Simulation summary

Ag2AlGaS4 (C2) / DFT-HSE06 / mixing enthalpy with respect to I-42d AgGaS2 and I-42d AgAlS2 1.080 meV per atom